Computed values

[r2SCAN with spin-orbit coupling] NaLaGeI3Br3 (P3): VBM spin splitting (r2SCAN) = 51 meV, CBM spin splitting (r2SCAN) = 19 meV, valley splitting at the valence band maximum (r2SCAN) = 51 meV
[r²SCAN] tetragonal TlCuSe (#129): density = 8.27 g/cm^3, E_hull (compound itself excluded from the hull) = 28 meV atom⁻¹, cohesive energy (E_coh) = 3.13 eV/atom
[HSE] NdZnPO (R-3m) (remark: 4f levels left out): theoretical minimum direct band gap = 1.94 eV
[r²SCAN] tetragonal BaMg₂Au₄Si₂ (#123): electrical resistivity at 300 K = 19 μΩ·cm
[GGA-PBEsol] hexagonal ZrTcSi (#189): PBEsol temperature derivative of pressure at constant volume and 300 K = 3.80 MPa/K
[GGA-PBEsol] tetragonal TiNbRu₂ (#123): ΔHf = -0.5 eV/atom
[r²SCAN] triclinic W₂Mn₂Al₁₁ (#2): density = 5.79 g/cm^3, E_hull (compound itself excluded from the hull) = 65 meV atom⁻¹, cohesive energy (E_coh) = 4.29 eV/atom, DOS at EF = 0.15 per eV per atom
[r2SCAN+rVV10] pyrite-type CdSe2 (Pa-3), temperature: 300, grain: 50: lattice thermal conductivity along the most conductive direction at 300 K (BTE, r2SCAN) = 1.70 W m⁻¹ K⁻¹, isotopically pure average lattice thermal conductivity at 300 K (r2SCAN, BTE) = 1.71 W m⁻¹ K⁻¹, 4-phonon to total scattering rate ratio for heat-carrying modes (phonon BTE, r2SCAN, 300 K) = 11 %, Λ at κ_cum/κL = 0.5 (r2SCAN phonon BTE, 300 K) = 25.7 nm, κ_lat of a polycrystal with 50 nm grains normalised to the single-crystal value (vdW-corrected r2SCAN, T = 300 K) = 63 %
[r2SCAN+rVV10] LaPaN2Se (Cm): density = 8.16 g/cm^3, E_hull (compound itself excluded from the hull) = 36 meV atom⁻¹, cohesive energy (E_coh) = 6.75 eV/atom
[phonons alone in PBEsol, at 300 K] tetragonal NaAu₄Cd₂ (#139): 300 K mean free path of conduction electrons = 21.1 nm
[r2SCAN+rVV10] TaAs2 (C2/m): density = 10.24 g/cm^3, E_hull (compound itself excluded from the hull) = -123 meV atom⁻¹, cohesive energy (E_coh) = 5.38 eV/atom, DOS at EF = 0.07 per eV per atom [measured: density 10.34 g/cm³ (NbAs2 type, X-ray density, X-ray diffraction)]
[r²SCAN] orthorhombic Pd₂PtTl₃ (#65): magnetic moment = 0.0 μB per atom
[r2SCAN with independent particles and G0W0's gap, where absorption reaches 1 per μm] NaTa(BO3)2 (R-3), gap: G0W0, wavelength: 589, thickness: 500 (remark: by direct transitions alone, 0.34 eV above the indirect gap): optical absorption edge taken at α = 1 μm⁻¹ = 7.11 eV
[HSE] Zn2In(BO3)I2 (R3): theoretical minimum direct band gap = 3.87 eV
[r²SCAN] trigonal Ge₂SiO₆ (#162): volume per atom = 9 Å³/atom
[AMSET (r2SCAN's bands fitted to HSE06's, with spin-orbit coupling)] rhombohedral Li₄ZnN₂ (#166): POP share of the total hole scattering rate at 300 K (pure crystal) = 82 %